Computed values

Crystal; Space group; Case; Method; Lattice strain perpendicular to the (001) planes [%]
D022 TaPd3; I4/mmm; +1.5% biaxial strain in the (001) plane; r2SCAN meta-GGA; -1.582
Al3NbRh2; P4/mmm; (001)-plane biaxial strain: +2%; r2SCAN meta-GGA; -2.045